crystal; space group; system; method; remark; result
clean Mo(110); -; C atom (bonded to 2 H, C and I) of intact adsorbed EtI, adsorption density 0.89 nm⁻²; r2SCAN on r2SCAN+rVV10 geometries; at best metastable, as a reacted form is lower; "Bader effective charge of carbon in the ground state -0.20 e; QTAIM charge of C in the presence of the core hole, including the hole's charge -1.11 e; ΔN_Bader of the adsorbate (core-hole state minus ground state, overestimates charge transfer) 0.95"
(2×1)-reconstructed Si(100) surface with one Si–OH and one Si–H per dimer, all Si–OH on the same side of the row; -; "C atom (in C5H2F6O2; bonded to O and 2 C, and to Si of the surface) of reacted hexafluoroacetylacetone (enol) (inserted into a surface Si-Si bond), adsorption density 0.85 nm⁻²"; r2SCAN on r2SCAN+rVV10 geometries; other products may be lower; "Bader effective charge of carbon in the ground state 0.01 e; QTAIM charge of C in the presence of the core hole, including the hole's charge -0.69 e; ΔN_Bader of the adsorbate (core-hole state minus ground state, overestimates charge transfer) 0.32"
amorphous InGaZnO4 with a surface OH density of 6.9 nm⁻²; -; C atom (bonded to 2 H, C and S) of intact adsorbed EtSH, adsorption density 0.86 nm⁻²; r2SCAN on r2SCAN+rVV10 geometries; "one small patch, and a learned potential made the glass; the surface is metastable, as it has a lower form"; "Bader effective charge of carbon in the ground state -0.09 e; QTAIM charge of C in the presence of the core hole, including the hole's charge -1.08 e; ΔN_Bader of the adsorbate (core-hole state minus ground state, overestimates charge transfer) 0.18"
beta-silicon nitride; -; C_N–H_i pair, charge 0, on the N site with 3 Si at 1.73 to 1.74 Å, atom: C with 1 H at 1.11 Å and 3 Si at 1.82 Å, part of the defect; r²SCAN; -; ground-state partial charge on carbon from Bader analysis -2.15 e
clean Al(111); -; "C atom (in C6H18HfN3; bonded to 3 H and N; one of 6 alike) of the adsorbed product of the step Hf(NMe2)4 → Hf(NMe2)3* + NMe2*, adsorption density 0.91 nm⁻²"; r2SCAN on r2SCAN+rVV10 geometries; the product may have lower forms; "Bader effective charge of carbon in the ground state 0.37 e; range of initial-state C 1s core-level shifts among like atoms (max − min) 0.53 eV"
amorphous HfO2 with a surface OH density of 6.7 nm⁻²; -; "C atom (bonded to 3 H and N; one of 4 alike) of intact adsorbed SiMe2(NMe2)2, adsorption density 0.84 nm⁻²"; r2SCAN on r2SCAN+rVV10 geometries; one small patch, and a learned potential made the glass; "Bader effective charge of carbon in the ground state 0.25 e; QTAIM charge of C in the presence of the core hole, including the hole's charge -0.79 e; ΔN_Bader of the adsorbate (core-hole state minus ground state, overestimates charge transfer) 0.11; range of initial-state C 1s core-level shifts among like atoms (max − min) 0.36 eV"
clean NiSi(010) (Pnma setting, b the shortest axis); -; "C atom (in CH3; bonded to 3 H, and to Si of the surface) of reacted Pt(MeCp)Me3 (split into C8H13Pt (on Si) and CH3 (on Si)), adsorption density 0.89 nm⁻²"; r2SCAN on r2SCAN+rVV10 geometries; "the thin slab distorts; the surface is metastable, as it has a lower form; other products may be lower"; "Bader effective charge of carbon in the ground state -0.74 e; QTAIM charge of C in the presence of the core hole, including the hole's charge -1.41 e; ΔN_Bader of the adsorbate (core-hole state minus ground state, overestimates charge transfer) 0.47"
4H-silicon carbide; -; F_C, 4H polytype, charge -1, on the C site with 4 Si at 1.88 to 1.90 Å, atom: C with 4 Si at 1.85 to 1.89 Å, 2.6 Å from the defect; r²SCAN; -; "ground-state partial charge on carbon from Bader analysis -2.79 e; shift in the QTAIM atomic charge of C from its value in the defect-free crystal -0.06 e"
clean Ru(0001); -; "C atom (bonded to 3 H and N; one of 6 alike) of intact adsorbed ZrCp(NMe2)3, adsorption density 0.99 nm⁻²"; r2SCAN on r2SCAN+rVV10 geometries; -; "Bader effective charge of carbon in the ground state 0.33 e; QTAIM charge of C in the presence of the core hole, including the hole's charge -0.78 e; ΔN_Bader of the adsorbate (core-hole state minus ground state, overestimates charge transfer) 0.62; range of initial-state C 1s core-level shifts among like atoms (max − min) 0.11 eV"
hydroxylated α-Al2O3(0001) surface with 15.3 bridging OH groups per nm²; -; "C atom (in a molecule with no bond to the surface; bonded to 2 O and C) of intact adsorbed acetic acid, adsorption density 0.73 nm⁻²"; r2SCAN on r2SCAN+rVV10 geometries; -; Bader effective charge of carbon in the ground state 1.65 e
GaAs(110) (clean surface); -; "C atom (bonded to H and 2 C; one of 3 alike) of intact adsorbed pyridine, adsorption density 0.74 nm⁻²"; r2SCAN on r2SCAN+rVV10 geometries; less sure, as electrons probably drifted into a level that the hole pulls down; "QTAIM charge of C in the presence of the core hole, including the hole's charge -1.25 e; ΔN_Bader of the adsorbate (core-hole state minus ground state, overestimates charge transfer) 0.35"
gaseous (hexafluoroacetylacetonato)(vinyltrimethylsilane)copper (Cu(hfac)(vtms)); -; C atom (bonded to H and 2 C), isolated molecular species; r2SCAN on r2SCAN+rVV10 geometries; -; "Bader effective charge of carbon in the ground state 0.01 e; QTAIM charge of C in the presence of the core hole, including the hole's charge -1.24 e"
rhodium aluminide; Pm-3m; C_i, energetically preferred site, C with 2 Al and 4 Rh neighbors; r²SCAN; -; "q_Bader(C) -1.68 e; V_Bader(C) 10.4 Å³"
α-cristobalite SiO2(101) surface with 4.9 single silanol groups per nm²; -; "C atom (in C6H17HfN2O2; bonded to 2 H, N and C; one of 2 alike) of the adsorbed product of the step O-Hf(NEtMe)3* + H2O2 → O-Hf(NEtMe)2(OOH)* + HNEtMe (earlier: Hf(NEtMe)4 binds at O-H and loses NEtMe as HNEtMe), adsorption density 0.61 nm⁻²"; r2SCAN on r2SCAN+rVV10 geometries; the product may have lower forms; "Bader effective charge of carbon in the ground state 0.37 e; QTAIM charge of C in the presence of the core hole, including the hole's charge -0.77 e; ΔN_Bader of the adsorbate (core-hole state minus ground state, overestimates charge transfer) 0.10; range of initial-state C 1s core-level shifts among like atoms (max − min) 0.12 eV"
gaseous benzaldehyde; -; C atom (bonded to H, O and C), isolated molecule; r2SCAN on r2SCAN+rVV10 geometries; -; "Bader effective charge of carbon in the ground state 1.00 e; QTAIM charge of C in the presence of the core hole, including the hole's charge -0.10 e"
Ir(111) slab with a p(2×2) array of O adatoms in threefold fcc positions (¼ monolayer); -; "C atom (bonded to H, 2 C and Ir; one of 7 alike) of intact adsorbed (1,3-cyclohexadiene)(methylcyclopentadienyl)iridium, adsorption density 0.98 nm⁻²"; r2SCAN on r2SCAN+rVV10 geometries; -; "Bader effective charge of carbon in the ground state -0.09 e; QTAIM charge of C in the presence of the core hole, including the hole's charge -1.21 e; ΔN_Bader of the adsorbate (core-hole state minus ground state, overestimates charge transfer) 0.59; range of initial-state C 1s core-level shifts among like atoms (max − min) 0.58 eV"